Calculated properties

## NaSc6RuI12 in R3, No. 146, (10-11) surface
r2SCAN+rVV10 results
intramolecular bond distance in adsorbed CO: 1.125 angstrom